{"formula": "NiAl4", "sg": "I4/mmm", "case": "neutral Ni vacancy, 45-atom cell, Al-rich", "xc": "LDA", "remark": "doubtful: it includes the strain energy of another functional's geometry", "defect formation enthalpy ΔH_f [eV]": 0.04}
{"formula": "Y4Si3", "sg": "I-43d", "xc": "r2SCAN", "remark": "doubtful: the average over energy may be far from the value at the Fermi level itself, and can even change the other way", "D(E) averaged from about 0.4 eV below to about 0.4 eV above E_F [states/eV per atom]": 0.388}
{"formula": "Mg2ScBiO6", "sg": "R3", "case": "Hf substituting for Sc, 1 in 7", "xc": "PBEsol", "substitution energy [eV]": -0.46}
{"formula": "La3GaSi", "sg": "P2_1/m", "case": "(010) surface plane, 9.7 Å thick film", "xc": "r2SCAN", "vacuum work function [eV]": 3.15}
{"formula": "Co4Ni", "sg": "I4/m", "xc": "PBEsol", "mean atomic volume [Å³ per atom]": 10.4}
{"formula": "Pt2PdSi4", "sg": "R-3m", "case": "N_i[0] center, pure-element reservoirs, 28-atom supercell", "xc": "SOGGA", "remark": "doubtful: it includes the strain energy of another functional's geometry", "defect formation enthalpy ΔH_f [eV]": 0.70}
{"formula": "KNa2ScBr6", "sg": "R3", "case": "La_Sc center, 1/4 substitution", "xc": "PBEsol", "calculated largest gap near E_F [eV]": 3.424, "calculated electronic gap between occupied and empty levels [eV]": 3.424}
{"formula": "BaBi3", "sg": "Pm-3m", "case": "Sb_Bi center, 1/24 substitution", "xc": "OFR2", "remark": "doubtful: it includes the strain energy of another functional's geometry", "substitution energy [eV]": 0.05}
{"formula": "Sr3Ir2Ga4", "sg": "C2/m", "case": "(010) surface plane, 8.9 Å thick film", "xc": "HSE12s", "calculated electronic band gap [eV]": 0.00}
{"formula": "Sr2ZnNAs", "sg": "P2_1/m", "xc": "HSE06", "calculated electronic band gap [eV]": 1.54}
{"formula": "ScZrRuIr", "sg": "F-43m", "case": "Nb_Sc center, 1/8 substitution", "xc": "PET-OMAD-S (machine-learned potential)", "substitution energy [eV]": 1.41}
{"formula": "SrMg5In6", "sg": "Cmmm", "case": "(010) surface plane, 7.1 Å thick film", "xc": "r2SCAN", "D(E) averaged from about 0.2 eV below to about 0.2 eV above E_F [states/eV per atom]": 0.530}
{"formula": "La2Ag2Al3", "sg": "C2/m", "case": "Ga_Al center (5-fold site), 1/12 substitution", "xc": "HSE06", "substitution energy [eV]": -0.22}
{"formula": "cubic Laves phase NbCr2", "case": "As_Cr center, 1/16 substitution", "xc": "r²SCAN+rVV10", "remark": "doubtful: it includes the strain energy of another functional's geometry", "substitution energy [eV]": -1.74}
{"formula": "Ge4C", "sg": "R-3m", "case": "(11-20) surface plane, 5.6 Å thick film", "xc": "HSE06", "remark": "doubtful: it includes the strain energy of another functional's geometry", "surface energy [J/m^2]": 0.64}
{"formula": "AgZn2Ga", "sg": "P4/mmm", "case": "(110) surface, 4.8 Å film", "xc": "HISS", "D(E) averaged from about 0.2 eV below to about 0.2 eV above E_F [states/eV per atom]": 0.218}
{"formula": "scheelite-type BaWO4", "sg": "I4_1/a", "case": "Ga_W center, 1/8 substitution", "xc": "r²SCAN+rVV10", "total magnetic moment per cell [μB]": 3, "largest on-site spin moment [μB]": 0.633}
{"formula": "Cu2InGaO4", "sg": "Imm2", "case": "S substituting for O (site 4 of 4), 1 in 16", "xc": "TM", "remark": "doubtful: it includes the strain energy of another functional's geometry", "substitution energy [eV]": 2.50}
{"formula": "SrCa2Zn2Si2", "sg": "R-3m", "xc": "MACE-MPA-0 (machine-learned potential)", "B_0 [GPa]": 37}
{"formula": "Hf4MoC3N2", "sg": "R-3m", "case": "V_Hf[0] center (site 1 of 2), 30-atom supercell", "xc": "r2SCAN", "mean radial shift ⟨Δr⟩ of the defect's first neighbours (negative if inward) [angstrom]": 0.122, "maximum atomic displacement in the host lattice [angstrom]": 0.139}
{"formula": "Ca4FeNi2C5", "sg": "C2/m", "xc": "r2SCAN", "remark": "not the ground state", "D(E) averaged from about 0.4 eV below to about 0.4 eV above E_F [states/eV per atom]": 0.270, "spin polarization near the Fermi level [%]": -22.03, "largest on-site spin moment [μB]": 2.623}
{"formula": "VNiGa", "sg": "P-6m2", "case": "(11-20) surface plane, 4.1 Å thick film", "xc": "HSE06", "vacuum work function [eV]": 4.69}
{"formula": "SrMnF6", "sg": "R-3m", "case": "(11-20) surface, 3.6 Å film", "xc": "PBEsol", "largest on-site spin moment [μB]": 2.491}
{"formula": "B2Al8P2SbAs7", "sg": "Pm", "xc": "MACE-MPA-0 (machine-learned potential)", "mean atomic volume [Å³ per atom]": 21.6}